DFT results

Compound; Symmetry; System; Method; Remark; Voronoi spin population of the atom [electrons]
HfZrO4; Pc; Cr(Hf), polar orthorhombic phase, Hf and Zr in alternate (001) planes, charge -1, spin 3/2, about C1 symmetry, nucleus: Zr with 7 O at 2.04 to 2.27 Å, 3.36 Å from the atom with the most spin; r2SCAN on HSE06 geometries; -; 0.002
4H-SiC; -; (Al(Si) + Si(C)) complex, 4H polytype, charge 0, spin 1/2, on the quasi-cubic site of C and the quasi-cubic site of Si, about C3v symmetry, nucleus: C with 4 Si at 1.87 to 1.90 Å, 3.2 Å from the atom with the most spin, mean of 3 alike; r2SCAN on HSE06 geometries; -; 0.032
HfO2; Pca21; Mg on Hf's site next to interstitial H, charge 0, spin 1/2, about C1 symmetry, nucleus: Hf with 7 O at 2.02 to 2.24 Å, 2.24 Å from the atom with the most spin; DD-PBE0 on HSE06 geometries; "this charge is never the stable one; the electron may be partly the host's own"; -0.010
c-Si; -; (Ga(Si) + Mn(i)) complex, charge 0, spin 2, about Cs symmetry, nucleus: Si with 3 Si at 2.34 to 2.39 Å, 1 Ga at 2.45 Å and 1 Mn at 2.77 Å, 2.77 Å from the atom with the most spin; PBEsol on HSE06 geometries; -; 0.040
monoclinic ZrO2; P21/c; (N(O) + Sc(Zr)) complex, charge +1, spin 1/2, on the O site with 3 Zr at a mean 2.09 Å, about C1 symmetry, nucleus: Sc with 6 O at 2.06 to 2.27 Å and 1 N at 2.13 Å, part of the defect, 2.13 Å from the atom with the most spin; DD-PBE0 on HSE06 geometries; -; -0.004
alpha-quartz SiO2; P3221; Al on Si's site next to interstitial K, charge +1, spin 1/2, about C1 symmetry, nucleus: Si with 4 O at 1.60 to 1.63 Å, 3.47 Å from the atom with the most spin; DD-PBE0 on HSE06 geometries; HSE06, which gave the structure, may spread the hole too far; -0.001